{"compound": "bare Pt(111) as against amorphous HfO2 with 6.7 × 10¹⁴ OH/cm²", "system": "initial uptake of tetrakis(dimethylamido)hafnium after the inhibitor butanethiol (100 Pa; a layer with a one-molecule gap in each cell wherever it stays), under 10 Pa of precursor", "method": "transition-state theory on optB88-vdW//r2SCAN+rVV10 (no better than guessing on published processes)", "remark": "r2SCAN+rVV10 missed its lab check on sticking probabilities; first steps on ideal surfaces, not a film's selectivity; one patch of a glass that a learned potential made; this approach missed its lab check on selectivity; uptake on HfO2 is rough; uptake on Pt(111) is rough", "log10 of the uptake rate ratio of Pt(111) to HfO2 at 150 °C": -18.8, "log10 of the uptake rate ratio of Pt(111) to HfO2 at 250 °C": -17.1, "log10 of the uptake rate ratio of Pt(111) to HfO2 at 350 °C": -15.5}